[G0W0@ωB97X-D3(BJ)//ωB97X-D3(BJ)] gaseous AlBr3(thf), name: tribromo(tetrahydrofuran)aluminium (remark: not checked against measurements): binding energy of occupied level 20 (counted from the highest, with levels of like energy grouped) = 25.3 eV, binding energy of occupied level 21 (counted from the highest, with levels of like energy grouped) = 26.5 eV, binding energy of occupied level 22 (counted from the highest, with levels of like energy grouped) = 34.0 eV